CoPt2Si6 (P-3m1); rSCAN; electronic density of states near the Fermi level (within about 0.2 eV): 0.166 states/eV per atom
FeOCl, two-dimensional structure; DFT (PBEsol) (remark: not the ground state; doubtful); electronic density of states near the Fermi level (within about 0.2 eV): 1.004 states/eV per atom; largest local magnetic moment (spin contribution): 3.350 Bohr magnetons
InAlBi2 (Pmmm); PBEsol+D3; electronic density of states near the Fermi level (within about 0.2 eV): 0.444 states/eV per atom; mean Fermi speed: 9.721 10⁵ m/s
YMnBi2 (I4/mmm); DFT (PBE); electronic density of states near the Fermi level (within about 0.2 eV): 0.516 states/eV per atom; spin polarization near the Fermi level: -42.18 %; largest local magnetic moment (spin contribution): 3.821 Bohr magnetons
MnP-type NiGe, +2% (001) biaxial strain, out-of-plane dimension fixed; DFT (PBEsol); electronic density of states near the Fermi level (within about 0.2 eV): 0.308 states/eV per atom; E_strain: 11.04 meV per atom; half-trace of the in-plane stress tensor (compression negative): 6.577 GPa
HgZnAl6 (P4/mmm), biaxial ε∥ = +2.4%, (110) plane; WC; electronic density of states near the Fermi level (within about 0.2 eV): 0.367 states/eV per atom
LaPd2Sb2 (P4/nmm); optB88-vdW; electronic density of states near the Fermi level (within about 0.2 eV): 0.381 states/eV per atom
NaCl-type HgS, external pressure of 8 GPa; DFT (PBE); electronic density of states near the Fermi level (within about 0.2 eV): 0.411 states/eV per atom; mean Fermi speed: 5.700 10⁵ m/s
Ru7Co (Cmmm), with the lattice vectors of Fe7Co; DFT (PBE); electronic density of states near the Fermi level (within about 0.2 eV): 1.267 states/eV per atom; spin polarization near the Fermi level: -13.98 %; largest local magnetic moment (spin contribution): 0.653 Bohr magnetons
LiLaCdSb2 (Pmmm); AM05; electronic density of states near the Fermi level (within about 0.2 eV): 0.369 states/eV per atom; Voigt–Reuss–Hill shear modulus: 27.21 GPa; isotropic Young's modulus in the Voigt–Reuss–Hill (VRH) scheme: 69.68 GPa; νH: 0.280; aggregate compressional wave velocity VP: 3.698 km s⁻¹; S-wave velocity of the polycrystalline material: 2.043 km s⁻¹
Si4CGe3 (Amm2), uniaxially strained by -1% along [010]; DFT (PBEsol); electronic density of states near the Fermi level (within about 0.2 eV): 0.122 states/eV per atom; E_strain: 0.865 meV per atom; uniaxial normal stress (compression negative): -1.573 GPa
Cr2HfZrN4 (Cmmm), -4.5% (001) biaxial strain, out-of-plane dimension fixed; WC; electronic density of states near the Fermi level (within about 0.2 eV): 0.314 states/eV per atom; spin polarization near the Fermi level: -2.37 %; largest local magnetic moment (spin contribution): 2.368 Bohr magnetons